DFT-PBEsol run on Ga3AlN4 (space group Cm, #8), (010) surface, t_film = 4.7 Å finished: surface energy σ = 2.09 J/m²
CHGNet 0.3.0+D3(BJ) (machine-learned potential) run on thortveitite-type Sc2Si2O7, (110) surface, t_film = 10.1 Å finished: surface energy σ = 0.92 J/m²
PET-OMat-S (machine-learned potential) run on Ga4AlAs5 (space group I-4, #82), (100) surface, t_film = 13.5 Å finished: surface energy σ = 0.86 J/m²
PW91 run on SnSiO4 (space group Cmmm, #65), (010) surface, t_film = 9.7 Å (remark: doubtful: it includes the strain energy of another functional's geometry) finished: surface energy σ = 1.25 J/m²
DFT-PBEsol run on MgGeP2 (space group I-42d), (110) surface, 6.1 Å film finished: surface energy σ = 0.81 J/m²
DFT (r2SCAN) run on Co2Si-type Ni2Ge, (010) surface, t_film = 5.7 Å (remark: doubtful: it includes the strain energy of another functional's geometry) finished: surface energy σ = 1.73 J/m²
DFT-PBEsol run on L10 MgIn, (110) surface, t_film = 6.9 Å (remark: doubtful: it includes the strain energy of another functional's geometry) finished: surface energy σ = 0.71 J/m²
DFT-PBEsol run on Laves phase Mg2Cu3Si, (10-10) surface, t_film = 8.6 Å finished: surface energy σ = 1.38 J/m²
PW91 run on alpha′-Ag3In (space group Pm-3m), (111) surface, 7.3 Å film (remark: doubtful: it includes the strain energy of another functional's geometry) finished: surface energy σ = 0.59 J/m²
DFT-PBEsol run on half-Heusler MgCuSn, (110) surface, t_film = 6.5 Å finished: surface energy σ = 1.03 J/m²
SevenNet-0 (machine-learned potential) run on CdAl4 (space group R-3m, #166), (10-11) surface, t_film = 10.0 Å finished: surface energy σ = 0.49 J/m²
PBE+D3(BJ) run on Ga2NP (space group R3m, #160), (11-20) surface, t_film = 3.6 Å (remark: doubtful: it includes the strain energy of another functional's geometry) finished: surface energy σ = 0.69 J/m²
DFT-PBE run on In3Ga2As3Sb2 (space group R3m), (11-20) surface, 4.4 Å film finished: surface energy σ = 0.31 J/m²
MACE-MPA-0 (machine-learned potential) run on YNbO4 (space group P2/c), (001) surface, 7.9 Å film finished: surface energy σ = 0.82 J/m²
rev-vdW-DF2 run on HfN (space group P63mc, #186), (11-20) surface, t_film = 5.2 Å finished: surface energy σ = 1.44 J/m²
PBE+D4 run on GaAlNP (space group R3m, #160), (11-20) surface, t_film = 7.0 Å (remark: doubtful: it includes the strain energy of another functional's geometry) finished: surface energy σ = 0.70 J/m²
DFT-PBEsol run on ThCr2Si2-type LaCo2P2, (101) surface, t_film = 7.1 Å finished: surface energy σ = 1.49 J/m²
DFT-PBEsol run on Ga4AlP2As3 (space group I-4m2, #119), (100) surface, t_film = 5.9 Å finished: surface energy σ = 0.83 J/m²
SevenNet-l3i5 (machine-learned potential) run on SnO2 (space group P3121), (0001) surface, 10.4 Å film finished: surface energy σ = 0.50 J/m²
DFT-PBEsol run on Y2O2Te (space group I4/mmm, #139), (100) surface, t_film = 5.8 Å finished: surface energy σ = 1.38 J/m²
PET-MAD-S 1.6 (machine-learned potential) run on LiGeSi (space group R3m), (11-20) surface, 9.7 Å film finished: surface energy σ = 1.08 J/m²
CHGNet 0.3.0 (machine-learned potential) run on Mo (space group Im-3m), (111) surface, 7.3 Å film finished: surface energy σ = 2.42 J/m²; vs experiment: Mo (Im-3m): mean surface energy = 1.96 J/m² (at melting point)
PET-OMat-S (machine-learned potential) run on FePd (space group R-3m, #166), (11-20) surface, t_film = 8.2 Å finished: surface energy σ = 1.74 J/m²
SevenNet-l3i5 (machine-learned potential) run on Ti2MnCo (space group P4/mmm, #123), (110) surface, t_film = 4.2 Å finished: surface energy σ = 2.01 J/m²
DFT-PBE run on NaNbO3 (space group R3c), (11-20) surface, 5.4 Å film (remark: doubtful: it includes the strain energy of another functional's geometry) finished: surface energy σ = 0.73 J/m²
DFT-PBE run on B20 NiSi, (001) surface, t_film = 9.0 Å finished: surface energy σ = 0.82 J/m²
DFT-PBE run on hcp Sc (space group P63/mmc), (10-10) surface, 11.5 Å film finished: surface energy σ = 1.19 J/m²
DFT-PBE run on CdZnTe2 (space group I-42d, #122), (110) surface, t_film = 4.4 Å finished: surface energy σ = 0.21 J/m²
DFT (r2SCAN) run on Ga2Al2SbAs3 (space group R3m, #160), (11-20) surface, t_film = 10.4 Å (remark: doubtful: it includes the strain energy of another functional's geometry) finished: surface energy σ = 0.68 J/m²
DFT (LDA) run on IrCo (space group R-3m, #166), (11-20) surface, t_film = 6.5 Å finished: surface energy σ = 3.26 J/m²
PET-OMat-S (machine-learned potential) run on PdNi2 (space group Immm, #71), (100) surface, t_film = 5.3 Å finished: surface energy σ = 1.99 J/m²
LAK run on HfZrO4 (space group P21/m, #11), (010) surface, t_film = 7.1 Å (remark: doubtful: it includes the strain energy of another functional's geometry) finished: surface energy σ = 1.26 J/m²